Calculated properties

Formula, Case, Method, Remark, ¹⁷O QCC (C_Q) [MHz]
amorphous InGaZnO4 of low density (5.53 g/cm³), "O atom (bonded to 1 In, 1 Ga and 2 Zn; 2.78 Å from the defect) at an O vacancy holding one H (charge -1; as H on metal; the missing O was bonded to 1 Ga and 3 Zn; nearest metals Zn at 2.0 Å, Ga at 2.2 Å, Zn at 2.5 Å, Zn at 2.5 Å and Zn at 2.7 Å)", LAK on r2SCAN geometries, "such values missed their lab check; a learned potential made the glass; it may ionize in a larger cell; metals trap two of the electrons, and in HSE06 such forms are almost never as stable as charge +1", 3.60